DFT results

According to r2SCAN+rVV10, a surface Ga atom (bonded to 3 As, and to N of the adsorbate; 0.1 Å below the adsorbate-free surface's top heavy atom) beside the adsorbed product of the step NH3 → NH2* + H* (NH3 dissociates at a bond to H) on clean (110)-oriented GaAs surface (at a coverage of 0.74/nm²) (remark: the product may have lower forms) has a Ga-As bond length (min) of 2.43 Å, a maximum Ga–As bond length of 2.56 Å and an interatomic distance of the Ga-N bond (substrate to adsorbate) of 1.85 Å.